compound; case; method; remark; energy difference ΔE with respect to the polar phase [meV per 5-atom cell]
single-layer In2S3 with an α-In2Se3-type structure; at -1% biaxial strain, in a form with sixfold metals and the middle anion moved along a lattice vector, on the polar form's lattice; r2SCAN meta-GGA; not checked against measurements; -8.63
an α-In2Se3-type monolayer of In2Se3; at -4% biaxial strain, in a form with sixfold metals and the middle anion moved along a lattice vector, on the polar form's lattice; DFT (PBEsol); not checked against measurements; -103.37
single-layer Ga2Se3 with an α-In2Se3-type structure; at +1% biaxial strain, in a form with sixfold metals and the middle anion centred (AbCaB), on the polar form's lattice; DFT (PBEsol); not checked against measurements; 398.51
single-layer Ga2S3 with an α-In2Se3-type structure; at -1% biaxial strain, in a form with sixfold metals and the middle anion moved along a lattice vector, on the polar form's lattice; r2SCAN meta-GGA; not checked against measurements; 94.99